DFT results

When an In atom (bonded to 6 O; to 5 O without the defect; 3.22 Å from the defect) at an O vacancy holding one H (charge +1; as H on metal; the missing O was bonded to 1 In and 2 Ga; nearest metals Ga at 1.7 Å, In at 2.2 Å, Ga at 2.8 Å, In at 3.4 Å and Ga at 3.6 Å) in amorphous ternary oxide containing indium and gallium in a mole ratio of 1 to 1 is calculated with r2SCAN (remark: not checked against measurements; a learned potential made the glass; includes a lasting rearrangement of the glass; without the cell's charged background, about 0.2 eV higher per unit of positive charge; with the core hole its sign may differ), the initial-state indium 1s core-electron binding energy minus its mean value in the film without defects is 0.05 eV and the initial-state In 1s core-level binding energy shift relative to the same atom in the defect-free structure is -0.38 eV. We ran r2SCAN on an In atom (bonded to 5 O; 3.37 Å from the defect) at an O vacancy (charge +2; the missing O was bonded to 3 In and 1 Zn; nearest metals In at 2.4 Å, In at 2.6 Å, Zn at 2.8 Å, In at 3.2 Å and Zn at 3.3 Å) in low-density a-InGaZnO$_4$ (ρ = 5.24 g/cm³) (remark: not checked against measurements; a learned potential made the glass; includes a lasting rearrangement of the glass; without the cell's charged background, about 0.2 eV higher per unit of positive charge; with the core hole its sign may differ) and found that its initial-state indium 1s core-electron binding energy minus its mean value in the film without defects is 0.03 eV and its initial-state In 1s core-level binding energy shift relative to the same atom in the defect-free structure is 0.06 eV. When an In atom (bonded to 6 O; 2.51 Å from the defect) at interstitial H (charge -1; as H on metal; nearest metals In at 1.8 Å, In at 2.0 Å, In at 2.5 Å, In at 3.3 Å and In at 3.7 Å) in amorphous In$_2$O$_3$ is calculated with r2SCAN (remark: not checked against measurements; a learned potential made the glass; usually not the lowest form at this charge; without the cell's charged background, about 0.2 eV higher per unit of positive charge; with the core hole its sign may differ), the initial-state indium 1s core-electron binding energy minus its mean value in the film without defects is 0.07 eV and the initial-state In 1s core-level binding energy shift relative to the same atom in the defect-free structure is 0.10 eV. We ran r2SCAN on an In atom (bonded to 5 O; 3.22 Å from the defect) at an O vacancy holding one H (charge +1; as H on metal; the missing O was bonded to 4 In; nearest metals In at 2.2 Å, In at 2.2 Å, In at 2.3 Å, In at 2.3 Å and In at 3.4 Å) in amorphous indium gallium zinc oxide with an atomic ratio of In:Ga:Zn = 10:1:1 (remark: not checked against measurements; a learned potential made the glass; without the cell's charged background, about 0.2 eV higher per unit of positive charge; with the core hole its sign may differ) and found that its initial-state indium 1s core-electron binding energy minus its mean value in the film without defects is 0.35 eV and its initial-state In 1s core-level binding energy shift relative to the same atom in the defect-free structure is 0.05 eV. We ran r2SCAN on an In atom (neighbours O at 2.12, 2.14, 2.21, 2.28 and 2.37 Å; H at 1.82 Å; nearest metal Zn at 3.06 Å; 1.82 Å from the defect) at interstitial H (charge -1; as H on metal; nearest metals In at 1.8 Å, In at 2.0 Å, Ga at 2.1 Å, In at 2.6 Å and In at 3.5 Å) in amorphous indium gallium zinc oxide with an atomic ratio of In:Ga:Zn = 4:2:3 (remark: not checked against measurements; a learned potential made the glass; usually not the lowest form at this charge; without the cell's charged background, about 0.2 eV higher per unit of positive charge; with the core hole its sign may differ) and found that its initial-state indium 1s core-electron binding energy minus its mean value in the film without defects is -0.04 eV and its initial-state In 1s core-level binding energy shift relative to the same atom in the defect-free structure is -0.21 eV. When an In atom (bonded to 6 O; 3.56 Å from the defect) at interstitial H (charge -1; as H on metal; nearest metals Ga at 1.6 Å, Ga at 2.1 Å, Zn at 2.9 Å, Ga at 3.2 Å and Ga at 3.2 Å) in amorphous In-Ga-Zn oxide (In:Ga:Zn = 2:1:2) is calculated with r2SCAN (remark: not checked against measurements; a learned potential made the glass; usually not the lowest form at this charge; without the cell's charged background, about 0.2 eV higher per unit of positive charge; with the core hole its sign may differ), the initial-state indium 1s core-electron binding energy minus its mean value in the film without defects is 0.04 eV and the initial-state In 1s core-level binding energy shift relative to the same atom in the defect-free structure is -0.03 eV. When an In atom (bonded to 6 O; 3.41 Å from the defect) at interstitial H (charge -1; as H on metal; nearest metals Zn at 1.6 Å, In at 2.1 Å, Ga at 2.7 Å, Zn at 2.8 Å and In at 3.2 Å) in amorphous In-Ga-Zn oxide (In:Ga:Zn = 2:1:1) is calculated with r2SCAN (remark: not checked against measurements; a learned potential made the glass; usually not the lowest form at this charge; without the cell's charged background, about 0.2 eV higher per unit of positive charge; with the core hole its sign may differ), the initial-state indium 1s core-electron binding energy minus its mean value in the film without defects is -0.06 eV and the initial-state In 1s core-level binding energy shift relative to the same atom in the defect-free structure is 0.02 eV. When an In atom (neighbours O at 2.05, 2.09, 2.14 and 2.20 Å; H at 1.85 Å; nearest metal In at 3.08 Å; 1.85 Å from the defect) at interstitial H (charge -1; as H on metal; nearest metals In at 1.9 Å, In at 2.1 Å, In at 2.9 Å, In at 3.0 Å and Zn at 3.4 Å) in amorphous In-Ga-Zn oxide (In:Ga:Zn = 4:1:1) is calculated with r2SCAN (remark: not checked against measurements; a learned potential made the glass; usually not the lowest form at this charge; without the cell's charged background, about 0.2 eV higher per unit of positive charge; with the core hole its sign may differ), the initial-state indium 1s core-electron binding energy minus its mean value in the film without defects is 0.13 eV and the initial-state In 1s core-level binding energy shift relative to the same atom in the defect-free structure is -0.06 eV. When an In atom (bonded to 4 O and 1 H; to 5 O without the defect; 1.83 Å from the defect) at an O vacancy holding one H (charge -1; as H on metal; the missing O was bonded to 2 In, 1 Ga and 1 Zn; nearest metals Ga at 1.8 Å, In at 1.9 Å, Zn at 2.6 Å, In at 3.0 Å and Ga at 3.6 Å) in amorphous indium gallium zinc oxide with an atomic ratio of In:Ga:Zn = 1:3:2 is calculated with r2SCAN (remark: not checked against measurements; a learned potential made the glass; it may ionize in a larger cell; metals trap two of the electrons, and in HSE06 such forms are almost never as stable as charge +1; without the cell's charged background, about 0.2 eV higher per unit of positive charge; with the core hole its sign may differ), the initial-state indium 1s core-electron binding energy minus its mean value in the film without defects is 0.82 eV and the initial-state In 1s core-level binding energy shift relative to the same atom in the defect-free structure is 0.50 eV. When an In atom (bonded to 5 O; 2.69 Å from the defect) at an O vacancy (charge +2; the missing O was bonded to 2 In and 1 Ga; nearest metals Ga at 2.1 Å, In at 2.4 Å, In at 2.7 Å, Ga at 3.0 Å and Ga at 3.4 Å) in amorphous ternary oxide containing indium and gallium in a mole ratio of 1 to 2 is calculated with r2SCAN (remark: not checked against measurements; a learned potential made the glass; without the cell's charged background, about 0.2 eV higher per unit of positive charge; with the core hole its sign may differ), the initial-state indium 1s core-electron binding energy minus its mean value in the film without defects is 0.66 eV and the initial-state In 1s core-level binding energy shift relative to the same atom in the defect-free structure is 0.55 eV. When an In atom (bonded to 5 O; 2.69 Å from the defect) at interstitial H (charge -1; as a hydroxyl; nearest metals Ga at 2.5 Å, In at 2.7 Å, In at 3.0 Å, In at 3.0 Å and In at 3.3 Å) in amorphous indium gallium zinc oxide with an atomic ratio of In:Ga:Zn = 3:1:1 is calculated with r2SCAN (remark: not checked against measurements; a learned potential made the glass; it may ionize in a larger cell; metals trap two of the electrons, and in HSE06 such forms are almost never as stable as charge +1; includes a lasting rearrangement of the glass; without the cell's charged background, about 0.2 eV higher per unit of positive charge; with the core hole its sign may differ), the initial-state indium 1s core-electron binding energy minus its mean value in the film without defects is 0.24 eV and the initial-state In 1s core-level binding energy shift relative to the same atom in the defect-free structure is -0.08 eV. When an In atom (bonded to 4 O; 3.50 Å from the defect) at interstitial H (charge +1; as a hydroxyl; nearest metals Ga at 2.7 Å, In at 2.8 Å, In at 2.8 Å, In at 2.8 Å and Zn at 2.9 Å) in amorphous indium gallium zinc oxide with an atomic ratio of In:Ga:Zn = 3:1:2 is calculated with r2SCAN (remark: not checked against measurements; a learned potential made the glass; includes a lasting rearrangement of the glass; without the cell's charged background, about 0.2 eV higher per unit of positive charge; with the core hole its sign may differ), the initial-state indium 1s core-electron binding energy minus its mean value in the film without defects is -0.28 eV and the initial-state In 1s core-level binding energy shift relative to the same atom in the defect-free structure is -0.06 eV. We ran r2SCAN on an In atom (bonded to 5 O; to 6 O without the defect; 2.51 Å from the defect) at interstitial H (charge +1; as a hydroxyl; nearest metals Ga at 2.4 Å, In at 2.5 Å, Ga at 2.5 Å, In at 2.6 Å and In at 3.3 Å) in amorphous ternary oxide containing indium and gallium in a mole ratio of 3 to 1 (remark: not checked against measurements; a learned potential made the glass; without the cell's charged background, about 0.2 eV higher per unit of positive charge; with the core hole its sign may differ) and found that its initial-state indium 1s core-electron binding energy minus its mean value in the film without defects is -0.25 eV and its initial-state In 1s core-level binding energy shift relative to the same atom in the defect-free structure is 0.16 eV. When an In atom (neighbours O at 2.04, 2.08, 2.09, 2.21 and 2.35 Å; nearest metal In at 3.12 Å; 2.43 Å from the defect) at an O vacancy (charge +2; the missing O was bonded to 2 In and 2 Zn; nearest metals Zn at 2.4 Å, In at 2.4 Å, In at 2.4 Å, Zn at 2.9 Å and Zn at 3.4 Å) in amorphous In-Ga-Zn oxide (In:Ga:Zn = 1:1:4) is calculated with r2SCAN (remark: not checked against measurements; a learned potential made the glass; without the cell's charged background, about 0.2 eV higher per unit of positive charge; with the core hole its sign may differ), the initial-state indium 1s core-electron binding energy minus its mean value in the film without defects is 0.23 eV and the initial-state In 1s core-level binding energy shift relative to the same atom in the defect-free structure is 0.61 eV. We ran r2SCAN on an In atom (bonded to 5 O; 3.91 Å from the defect) at an O vacancy holding one H (charge +1; as H on metal; the missing O was bonded to 2 In and 2 Zn; nearest metals Zn at 1.9 Å, In at 2.0 Å, In at 2.2 Å, Zn at 2.4 Å and Zn at 3.0 Å) in amorphous In-Ga-Zn oxide (In:Ga:Zn = 5:1:6) (remark: not checked against measurements; a learned potential made the glass; without the cell's charged background, about 0.2 eV higher per unit of positive charge; with the core hole its sign may differ) and found that its initial-state indium 1s core-electron binding energy minus its mean value in the film without defects is 0.39 eV and its initial-state In 1s core-level binding energy shift relative to the same atom in the defect-free structure is -0.02 eV. We ran r2SCAN on an In atom (bonded to 5 O; to 6 O without the defect; 2.73 Å from the defect) at an O vacancy (charge +2; the missing O was bonded to 4 In; nearest metals In at 1.8 Å, In at 2.3 Å, In at 2.7 Å, In at 2.7 Å and In at 3.4 Å) in amorphous In-Zn oxide (In:Zn = 1:1) (remark: not checked against measurements; a learned potential made the glass; the structure isn't a minimum in HSE06; includes a lasting rearrangement of the glass; without the cell's charged background, about 0.2 eV higher per unit of positive charge; with the core hole its sign may differ) and found that its initial-state indium 1s core-electron binding energy minus its mean value in the film without defects is 0.62 eV and its initial-state In 1s core-level binding energy shift relative to the same atom in the defect-free structure is -0.06 eV.